Computed values

α-cristobalite SiO2(101) surface with 4.9 single silanol groups per nm², band of the torsion of CH3 bonded to N (3 modes per cell) at the reacting site before the step O-Hf(C5H5)(NMe2)2* → O-HfH(C5H5)(NMe2)* + MeN=CH2 (earlier: HfCp(NMe2)3 binds at O-H and loses NMe2 as HNMe2), 1.6 nm² cell / r2SCAN+rVV10 (remark: less sure, as it couples to atoms that were held) / share of the named motion in the band: 43 %
H/Si(100)-(2×1) at 1 ML coverage (one H on each dimerized Si), band of the skeletal bend at N bonded to two C and Hf (mixed with the skeletal bend at Hf bonded to five C, two N and Si; motion of the slab's own bonds; 2 modes per cell) at the reacting site after the step Si-H* + HfCp(NMe2)3 → Si-Hf(C5H5)(NMe2)2* + HNMe2, 1.2 nm² cell / r2SCAN+rVV10 (remark: the product may have lower forms; less sure, as it couples to atoms that were held) / share of the named motion in the band: 31 %